When a (11-20)-oriented surface of InAl2P2As (space group P3m1, #156) (film thickness 8.0 Å) is calculated with LDA, the ionisation energy is 5.57 eV.
When a (100)-oriented surface of MgHg4Te5 (space group I-4m2, #119) (film thickness 6.9 Å) is calculated with PBE, the ionisation energy is 4.90 eV.
We ran PBEsol on the (010) surface of MnSbS2Br (space group C2/m) (3.8 Å film) and found that its ionisation energy is 5.39 eV.
We ran HSE06@PBE on a 2D sheet of Ga2TeSe (space group P3m1, #156) (3 layers thick) (remark: doubtful) and found that its ionisation energy is 5.49 eV.